DFT results

We ran DD-r²SCANH with spin-orbit coupling on SrUO4 (Pbcm) and found that its DD-r2SCANH minimum direct gap minus fundamental gap is 0.00 eV.